Computed values

With PBE, we obtain for ordered LaBr₀.₅Cl₂.₅ [No. 6] (remark: doubtful: it includes the strain energy of another functional's geometry) a ΔE_mix vs. P63/m LaCl₃ and P63/m LaBr₃ of 3.029 meV per atom.